1. Sn3Cu2AgS8 in R-3m: HSE06 D(E) averaged from about 0.4 eV below to about 0.4 eV above EF 0.296 states/eV per atom
2. ScRhCoSi2 in C2, +1% uniaxial strain along [100]: r2SCAN D(E) averaged from about 0.4 eV below to about 0.4 eV above EF 0.474 states/eV per atom, E_strain 1.252 meV per atom, axial stress under uniaxial loading (tensile positive) 2.692 GPa